Formula; System; Method; Remark; Intrinsic coercive field from the path's steepest slope (forward) [MV/cm]; Intrinsic coercive field from the path's steepest slope (backward) [MV/cm]
Sc-substituted polar orthorhombic HfO₂ with Sc on 6.25% of cation sites and 1.56% of the O sites vacant to compensate it; (111) film with εxx = εyy = -2% in the film plane, one Hf₃₀Sc₂O₆₃ SQS supercell, homogeneous reversal via space group Pbcm, O atoms traversing the cation planes; DFT-r2SCAN; "the same calculation in r2SCAN+rVV10 missed its lab check; real films switch at far lower fields"; 19.7; 20.8
Ca-substituted polar orthorhombic Hf₀.₂₅Zr₀.₇₅O₂ with Ca on 6.25% of cation sites and 3.12% of the O sites vacant to compensate it; unstressed, a single quasi-random Zr₂₃Hf₇Ca₂O₆₂ supercell, uniform P reversal in which polar and spacer layers trade places; DFT-r2SCAN; "the same calculation in r2SCAN+rVV10 missed its lab check; real films switch at far lower fields"; 7.0; 2.8
Pca2₁ HfO₂:N (3.12% anion-site substitution, 1.56% of O sites vacant for charge compensation); (111) film, biaxial strain of +2%, Hf₃₂O₆₁N₂ cell, homogeneous reversal via Pbcm in which oxygen passes through the cation planes; DFT-PBEsol; "the same calculation in r2SCAN+rVV10 missed its lab check; real films switch at far lower fields"; 21.6; 18.1
wurtzite Al0.75Sc0.25N with Si on 8.33% of the cation sites and C on 8.33% of the anion sites; stress-free, one quasi-random Al32Sc12Si4C4N44 cell, uniform polarization reversal through the layered hexagonal structure; DFT-PBEsol; "the same calculation in r2SCAN+rVV10 missed its lab check; real films switch at far lower fields"; 14.6; 13.7
Pca2₁ Hf₀.₅Zr₀.₅O₂ with Mg on 3.12% and Ta on 6.25% of the cation sites; σ = 0, Zr₁₅Hf₁₄Ta₂MgO₆₄ SQS (one configuration), homogeneous P reversal through P4_2/nmc; DFT-PBEsol; "the same calculation in r2SCAN+rVV10 missed its lab check; real films switch at far lower fields"; 15.7; 14.2
Ca-Si co-doped wurtzite AlN with 16.7% Ca and 16.7% Si on the cation sites; (0001) film with εxx = εyy = -1% in the film plane, one Al₃₂Ca₈Si₈N₄₈ SQS supercell, all dipoles reversed together via the layered hexagonal structure; r2SCAN+rVV10; "this method missed its lab check; real films switch at far lower fields"; 52.1; 54.8
La-doped wurtzite Zn₀.₆₇Mg₀.₃₃O with La on 4.17% of cation sites and charge-compensating vacancies on 2.08% of cation sites; 0 GPa, one Zn₂₉Mg₁₆La₂O₄₈ quasirandom supercell, spatially uniform +P to −P switching through P6_3/mmc; r2SCAN+rVV10; "this method missed its lab check; real films switch at far lower fields"; 9.3; 9.8
Pca2₁ ZrO₂ with Zn on 6.25% and W on 6.25% of the cation sites; σ = 0, Zr₂₈Zn₂W₂O₆₄ SQS (one configuration), homogeneous P reversal through P4_2/nmc; DFT-r2SCAN; "the same calculation in r2SCAN+rVV10 missed its lab check; real films switch at far lower fields"; 6.1; 6.2
Pca2₁ HfO₂ with Y on 12.5% and Mo on 6.25% of the cation sites; unstressed, a single quasi-random Hf₂₆Y₄Mo₂O₆₄ supercell, uniform P reversal in which polar and spacer layers trade places; DFT-r2SCAN; "the same calculation in r2SCAN+rVV10 missed its lab check; another path to the same state is lower; real films switch at far lower fields"; 12.7; 9.7
Pca2₁ ZrO₂ with Y on 6.25% and V on 6.25% of the cation sites; σ = 0, Zr₂₈Y₂V₂O₆₄ SQS (one configuration), homogeneous P reversal through P4_2/nmc; DFT-r2SCAN; "the same calculation in r2SCAN+rVV10 missed its lab check; probably an upper bound; real films switch at far lower fields"; 9.3; 10.0
Ga-substituted polar orthorhombic ZrO₂ with Ga on 6.25% of cation sites and 1.56% of the O sites vacant to compensate it; (001) film with εxx = εyy = -1% in the film plane, one Zr₃₀Ga₂O₆₃ SQS supercell, homogeneous reversal via space group Pbcm, O atoms traversing the cation planes; DFT-r2SCAN; "the same calculation in r2SCAN+rVV10 missed its lab check; real films switch at far lower fields"; 15.2; 12.3
Sr-doped, O-deficient Pca2_1 HfO₂ with Sr on 3.12% of cation sites and O vacancies on 1.56% (charge-compensating) plus 3.12% (uncompensated) of the O sites; zero pressure, single Hf₃₁SrO₆₁ SQS realization, uniform (no nucleation or domain walls) switching via Pbcm with through-plane O displacement past the cations; DFT (LDA); "the same calculation in r2SCAN+rVV10 missed its lab check; real films switch at far lower fields"; 18.0; 17.2
Pca2₁ Hf₀.₅Zr₀.₅O₂ with Ca on 3.12% and W on 3.12% of the cation sites; unstressed, a single quasi-random Hf₁₅Zr₁₅CaWO₆₄ supercell, uniform P reversal in which polar and spacer layers trade places; DFT-PBEsol; "the same calculation in r2SCAN+rVV10 missed its lab check; real films switch at far lower fields"; 12.0; 10.2
polar orthorhombic (Pca21) HfO2 with Sn on 6.25% of the cation sites; (111) film at -2% biaxial strain, one quasi-random Hf30Sn2O64 cell, uniform polarization reversal with oxygen crossing the cation planes, through Pbcm; DFT-r2SCAN; "the same calculation in r2SCAN+rVV10 missed its lab check; real films switch at far lower fields"; 19.2; 18.3
Pca2₁ Hf₀.₅Zr₀.₅O₂ with 12.5% Ce on the cation sites; (001) film with εxx = εyy = +2% in the film plane, one Hf₁₄Zr₁₄Ce₄O₆₄ SQS supercell, homogeneous reversal via space group Pbcm, O atoms traversing the cation planes; DFT-r2SCAN; "the same calculation in r2SCAN+rVV10 missed its lab check; real films switch at far lower fields"; 15.2; 15.1
Sr-Hf co-doped wurtzite GaN with 4.17% Sr and 4.17% Hf on the cation sites; 0 GPa, one Ga₄₄Sr₂Hf₂N₄₈ quasirandom supercell, spatially uniform +P to −P switching through P6_3/mmc; DFT (LDA); "the same calculation in r2SCAN+rVV10 missed its lab check; real films switch at far lower fields"; 37.0; 35.9
Ca-doped, O-deficient Pca2_1 ZrO₂ with Ca on 3.12% of cation sites and O vacancies on 1.56% (charge-compensating) plus 3.12% (uncompensated) of the O sites; zero pressure, single Zr₃₁CaO₆₁ SQS realization, uniform (no nucleation or domain walls) switching via Pbcm with through-plane O displacement past the cations; DFT-PBEsol; "the same calculation in r2SCAN+rVV10 missed its lab check; real films switch at far lower fields"; 13.7; 13.1
wurtzite ZnS with Ca on 33.3% of the cation sites; stress-free, one quasi-random Zn32Ca16S48 cell, uniform polarization reversal through the layered hexagonal structure; DFT (LDA); "the same calculation in r2SCAN+rVV10 missed its lab check; real films switch at far lower fields"; 19.6; 17.9
polar orthorhombic (Pca21) ZrO2 with La on 6.25% of the cation sites and W on 3.12% of the cation sites; stress-free, one quasi-random Zr29La2WO64 cell, uniform polarization reversal with the polar and spacer layers swapping roles; DFT-r2SCAN; "the same calculation in r2SCAN+rVV10 missed its lab check; real films switch at far lower fields"; 6.1; 6.8
polar orthorhombic (Pca21) Hf0.25Zr0.75O2 with Si on 6.25% of the cation sites; stress-free, one quasi-random Zr23Hf7Si2O64 cell, uniform polarization reversal with oxygen crossing the cation planes, through Pbcm; r2SCAN+rVV10; "this method missed its lab check; a more distorted form of the stress-free polar phase is lower; real films switch at far lower fields"; 18.7; 18.2
polar orthorhombic (Pca21) ZrO2 with Sr on 6.25% of the cation sites and Mo on 6.25% of the cation sites; stress-free, one quasi-random Zr28Sr2Mo2O64 cell, uniform polarization reversal with oxygen crossing the cation planes, through Pbcm; r2SCAN+rVV10; "this method missed its lab check; real films switch at far lower fields"; 13.1; 12.3
wurtzite-structure AlN with an overall cation-site Y fraction of 8.33% and the dopants filling adjacent cation layers along c in turn; no applied stress, Al₄₄Y₄N₄₈ supercell, polarization reversed uniformly by way of the layered hexagonal phase; r2SCAN+rVV10; "this method missed its lab check; real films switch at far lower fields"; 29.4; 29.5
Na-Y co-doped wurtzite ZnO with 4.17% Na and 4.17% Y on the cation sites; 0 GPa, one Zn₄₄Na₂Y₂O₄₈ quasirandom supercell, spatially uniform +P to −P switching through P6_3/mmc; r2SCAN+rVV10; "this method missed its lab check; real films switch at far lower fields"; 14.3; 14.0
Pca2₁ HfO₂ with 12.5% Ti on the cation sites; film orientation (111), biaxial strain -2%, one Hf₂₈Ti₄O₆₄ SQS, switching path: uniform, via tetragonal; DFT (LDA); "the same calculation in r2SCAN+rVV10 missed its lab check; the tetragonal structure is distorted; real films switch at far lower fields"; 14.3; 12.3
w-Al₀.₆₇Sc₀.₃₃N with 4.17% P on the anion sublattice; 0 GPa, one Al₃₂Sc₁₆P₂N₄₆ quasirandom supercell, spatially uniform +P to −P switching through P6_3/mmc; DFT-r2SCAN; "the same calculation in r2SCAN+rVV10 missed its lab check; real films switch at far lower fields"; 27.4; 29.1
polar orthorhombic (Pca21) ZrO2 with La on 6.25% of the cation sites and compensating vacancies on 1.56% of the O sites; (111) film at +1% biaxial strain, one quasi-random Zr30La2O63 cell, uniform polarization reversal through the tetragonal structure; DFT (LDA); "the same calculation in r2SCAN+rVV10 missed its lab check; the tetragonal structure is distorted; real films switch at far lower fields"; 7.9; 5.5
HfO₂ (orthorhombic, Pca21, polar) with 1.56% of the anions replaced by S; Hf₃₂O₆₃S cell at zero stress, coherent polarization reversal via the tetragonal structure; r2SCAN+rVV10; "this method missed its lab check; the tetragonal structure is no minimum here, so the path may pass by others; real films switch at far lower fields"; 17.4; 17.3
Er-substituted polar orthorhombic Hf₀.₅Zr₀.₅O₂ with Er on 6.25% of cation sites and 1.56% of the O sites vacant to compensate it; film orientation (111), biaxial strain +2%, one Hf₁₅Zr₁₅Er₂O₆₃ SQS, switching path: uniform, via tetragonal; DFT-PBEsol; "the same calculation in r2SCAN+rVV10 missed its lab check; real films switch at far lower fields"; 7.1; 6.8
Zr-doped wurtzite Al₀.₇₅Sc₀.₂₅N with Zr on 6.25% of cation sites and charge-compensating vacancies on 2.08% of cation sites; (0001) film with εxx = εyy = +1% in the film plane, one Al₃₂Sc₁₂Zr₃N₄₈ SQS supercell, all dipoles reversed together via the layered hexagonal structure; DFT-r2SCAN; "the same calculation in r2SCAN+rVV10 missed its lab check; real films switch at far lower fields"; 17.5; 16.9
polar orthorhombic (Pca21) HfO2 with Tb on 12.5% of the cation sites and compensating vacancies on 3.12% of the O sites; stress-free, one quasi-random Hf28Tb4O62 cell, uniform polarization reversal through the tetragonal structure; DFT-r2SCAN; "the same calculation in r2SCAN+rVV10 missed its lab check; real films switch at far lower fields"; 10.3; 2.7
wurtzite ZnS with Mg on 25% of the cation sites; stress-free, one quasi-random Zn36Mg12S48 cell, uniform polarization reversal through the layered hexagonal structure; r2SCAN+rVV10; "this method missed its lab check; real films switch at far lower fields"; 32.6; 32.5
Pca2₁ HfO₂ with Mg on 3.12% and Ta on 6.25% of the cation sites; zero pressure, single Hf₂₉Ta₂MgO₆₄ SQS realization, uniform (no nucleation or domain walls) switching via Pbcm with through-plane O displacement past the cations; DFT-r2SCAN; "the same calculation in r2SCAN+rVV10 missed its lab check; real films switch at far lower fields"; 18.0; 18.3